{"formula": "alpha-CsSnI₃", "xc": "DFT-PBEsol", "ΔH_f [eV per atom]": -1.12}
{"formula": "SrNi2Ge2", "sg": "I4/mmm", "case": "(101) surface, 11.5 Å film", "xc": "DFT (LDA)", "E_vac − E_F [eV]": 4.59}
{"formula": "PbO-type FeTe", "case": "isolated sheet, 1 ML", "xc": "r2SCAN+rVV10", "net magnetic moment μ [μB/atom]": 1.23}
{"formula": "Zr3GeO8", "sg": "I-42m", "case": "neutral Zr vacancy (8-fold site), 24-atom cell, from the pure elements", "xc": "SevenNet-0 (machine-learned potential)", "defect formation energy [eV]": 16.32}
{"formula": "ordered Sc₀.₅Al₀.₅N(112̄0) surface", "sg": "#156", "case": "5.0 Å thick film", "xc": "DFT-PBE", "electron affinity χ [eV]": 2.57}
{"formula": "VWN₂", "sg": "#44", "case": "neutral N vacancy defect, 32-atom supercell, referenced to the pure elements", "xc": "DFT-r2SCAN", "defect formation energy [eV]": 2.25}
{"formula": "TiS₂", "sg": "#164", "case": "isolated sheet, 1 ML", "xc": "DFT (LDA)", "cleavage energy E_cl [J m⁻²]": 0.37}
{"formula": "WPt₃(100) surface", "sg": "#139", "case": "5.9 Å thick film", "xc": "MACE-MPA-0 (machine-learned potential)", "surface energy per unit area [J m⁻²]": 2.20}
{"formula": "Nb₃Ga₂", "sg": "#127", "case": "Ta atom occupying a Nb lattice site (4-fold site), substituted fraction x = 1/18", "xc": "DFT-PBE", "density of states within about 0.4 eV of the Fermi energy [states/eV per atom]": 0.425}
{"formula": "AlWCN", "sg": "#156", "case": "neutral W vacancy defect, 36-atom supercell", "xc": "DFT-PBE", "density of states within about 0.4 eV of the Fermi energy [states/eV per atom]": 0.332}
{"formula": "PtZnSn₂(101̄0) surface", "sg": "#164", "case": "3.8 Å thick film", "xc": "DFT-PBE", "computed band gap E_g [eV]": 0.00}
{"formula": "Ni₂TlS₂(101) surface", "sg": "#139", "case": "7.1 Å thick film", "xc": "DFT-r2SCAN", "surface energy per unit area [J m⁻²]": 0.43}
{"formula": "zinc blende ScN", "sg": "#216", "xc": "DFT-r2SCAN", "a [Å]": 4.884}
{"formula": "MnP-type PdSi", "sg": "Pnma", "case": "(001) surface, 12.2 Å film", "xc": "DFT-PBEsol", "⟨d_NN⟩ [Å]": 2.420, "separation of the film's two opposite outermost atomic planes [Å]": 10.98, "minimum interatomic distance [Å]": 2.405}
{"formula": "ordered HgS₀.₂Se₀.₈", "sg": "#160", "xc": "PET-MAD-S 1.6 (machine-learned potential)", "C44 [GPa]": 10.91, "ν_H": 0.378, "speed of sound (longitudinal, polycrystalline) [km s⁻¹]": 2.877, "shear sound speed (polycrystalline) [km s⁻¹]": 1.273, "θ_D from elastic constants [K]": 139.2}
{"formula": "ordered Al₀.₂₅Ga₀.₇₅N", "sg": "#215", "xc": "GFN1-xTB (tight binding)", "G_Hill [GPa]": 53.17, "VRH Young's modulus [GPa]": 135.0, "C11 [GPa]": 146.6, "C12 [GPa]": 73.29, "C44 [GPa]": 68.23, "ν_H": 0.270}
{"formula": "pyrite-type PdSe₂(001) surface", "case": "6.3 Å thick film", "xc": "DFT-PBE", "⟨d_NN⟩ [Å]": 2.490, "separation of the film's two opposite outermost atomic planes [Å]": 4.837, "minimum interatomic distance [Å]": 2.460}
{"formula": "ordered Sn₀.₁₂₅Ge₀.₇₅Si₀.₁₂₅", "sg": "#156", "case": "neutral antisite Ge on the Sn sublattice, 32-atom supercell", "xc": "DFT (LDA)", "mean outward NN displacement Δr around the defect [Å]": -0.112, "max. displacement of host atoms [Å]": 0.138}
{"formula": "LaCuSb₂(100) surface", "sg": "#129", "case": "4.4 Å thick film", "xc": "PBE+D3", "surface energy per unit area [J m⁻²]": 1.00}
{"formula": "AuAgAl", "sg": "#160", "xc": "DFT-PBE", "remark": "doubtful: it includes the strain energy of another functional's geometry", "ΔH_f [eV per atom]": -0.14}
{"formula": "PtCu₄(001) surface", "sg": "#71", "case": "19.7 Å thick film", "xc": "DFT (LDA)", "density of states within about 0.2 eV of the Fermi energy [states/eV per atom]": 0.387}
{"formula": "rutile GeO2", "sg": "P42/mnm", "case": "(100) surface, 15.6 Å film", "xc": "MACE-MPA-0 (machine-learned potential)", "surface energy per unit area [J m⁻²]": 0.89}
{"formula": "Sm-type Li(112̄0) surface", "case": "4.6 Å thick film", "xc": "DFT-PBEsol", "⟨d_NN⟩ [Å]": 2.968, "separation of the film's two opposite outermost atomic planes [Å]": 3.168, "minimum interatomic distance [Å]": 2.968}
{"formula": "TaPtSe₄", "sg": "#164", "case": "Fe atom occupying a Pt lattice site, substituted fraction x = 1/4", "xc": "rev-vdW-DF2", "a [Å]": 3.578, "lattice parameter c [Å]": 11.71, "average nearest-neighbor distance at the 6-coordinate dopant site [Å]": 2.400, "per-atom volume change ΔV/V_0 [%]": -2.441}